Simulation summary

BaAcSiO3N (P21/c) by DFT-r2SCAN => net spin moment 0.0 μB per atom
Cs16Li16Co7BO32 (P1) by r2SCAN+U (remark: the magnetic order is undecided) => net spin moment 0.1 μB per atom